We ran r2SCAN+U on Ba₃Co₃O₈ in P-3m1, #164 and found that its total magnetic moment per atom is 0.50 Bohr magnetons per atom. When AgCuBr₄ in P4₂/m, #84 is calculated with r2SCAN+rVV10, the total magnetic moment per atom is 0.00 Bohr magnetons per atom.